Simulation summary

At the PET-OMat-S (machine-learned potential) level, CuAgB2Se4 in P-1 (remark: doubtful: the cell and its end members may not have kept one structure) shows an energy of mixing from CuBSe2 and AgBSe2 in the C2/m structure of 2.551 meV/atom.